| crystal | space group | system | method | result |
|---|---|---|---|---|
| parascandolaite (MgKF3) | - | cell parameters taken from RbMgF3 | DFT (PBEsol) | mean nearest-neighbour (NN) spacing 2.200 Å; ⟨dNN⟩ (K site, 12-fold coordination) 2.873 Å |
| rock salt ScS | - | +2.4% [001] uniaxial strain, lateral dimensions fixed | DFT (PBEsol) | mean nearest-neighbour (NN) spacing 2.574 Å; shortest Sc–neighbor distance in the first coordination shell 2.574 Å; first-shell Sc bond distance (max.) 2.635 Å |
| Zr4Al2CN | P-3m1 | on the lattice of Ti4Al2CN | DFT (PBEsol) | mean nearest-neighbour (NN) spacing 2.293 Å; ⟨dNN⟩ (Zr site, 3-fold coordination) 2.146 Å |
| AlScN2 | P-4m2 | cell parameters taken from GaAlN2 | DFT (PBEsol) | mean nearest-neighbour (NN) spacing 1.888 Å; ⟨dNN⟩ (Sc site, 4-fold coordination) 1.996 Å |